First-principles data

Formula	Case	Theory	Remark	Energy difference ΔE relative to the rutile structure [meV per formula unit]
anatase TiO2 with 1 Gd for Ti and 1 F for O in 8 formula units	lowest arrangement found, stress-free	LDA	the same calculation in r2SCAN+rVV10 missed its lab check; these methods wrongly put other TiO2 phases below rutile	-73.4
α-PbO2-structured TiO2 with 1 Pb_Ti and 2 Ta_Ti substitutions in 8 formula units	most stable arrangement identified, cell fully relaxed at 0 GPa	LDA	the same calculation in r2SCAN+rVV10 missed its lab check; the α-PbO2-type cell is partly reconstructed; these methods wrongly put other TiO2 phases below rutile; the α-PbO2-type cell's phonons weren't tested	-140.4